DFT results

Compound, Space group, System, Functional, Remark, Surface energy [J/m²]
tetragonal Ge1 Ti1 V1, P4/nmm, "(101) slab, 9.5 Å thin film", DFT-HSE06, doubtful: it includes the strain energy of another functional's geometry, 2.9
tetragonal Fe1 Pd3 Ti4, P4/mmm, "(110) slab, 6.0 Å thin film", DFT-r2SCAN, -, 1.9
FrNa2AsS4, I-42m, "(100) surface, 14.4 Å film", DFT-PBEsol, -, 0.3
B1 neptunium monoselenide, -, "(110) slab, 10.1 Å thin film", DFT (LDA), doubtful: it includes the strain energy of another functional's geometry, 1.5
cubic Cu1 Sn2, Fm-3m, "(110) slab, 11.3 Å thin film", PET-OMAD-S (machine-learned potential), -, 0.6
AlZrTaO6, P42nm, "(100) surface, 7.0 Å film", MS0, doubtful: it includes the strain energy of another functional's geometry, 1.2
monoclinic calcium hexafluorotitanate, C2/m, "(100) slab, 8.2 Å thin film", DFT-PBEsol, -, 0.3
tetragonal Co2 Ni3, I4/mmm, "(110) slab, 6.9 Å thin film", DFT-HSE06, doubtful: it includes the strain energy of another functional's geometry, 1.5
CoPd3Ni3, R3m, "(11-20) surface, 5.2 Å film", DFT-r2SCAN, -, 1.9
rhombohedral As1 S1 Sc2, R-3m, "(11-20) slab, 7.5 Å thin film", CHGNet 0.3.0 (machine-learned potential), -, 0.5
orthorhombic C1 Mo1 N2 Nb3, Immm, "(010) slab, 10.9 Å thin film", PET-OMat-S (machine-learned potential), -, 1.4
tetragonal Ca1 Ge2 Ni1 Ru1, I-4m2, "(100) slab, 4.0 Å thin film", r²SCAN+rVV10, -, 1.7
monoclinic S2 Sc6 Se1 Te3, C2/m, "(010) slab, 17.4 Å thin film", DFT-r2SCAN, -, 1.0
tetragonal Ir2 V1, I4_1/amd, "(001) slab, 17.3 Å thin film", optB88-vdW, doubtful: it includes the strain energy of another functional's geometry, 3.7
YBiO3, R-3, "(0001) surface, 9.8 Å film", DFT (LDA), doubtful: it includes the strain energy of another functional's geometry, 0.9
trigonal Cd2 Pb1 S1 Te2, P3m1, "(11-20) slab, 4.7 Å thin film", DFT-PBEsol, -, 0.2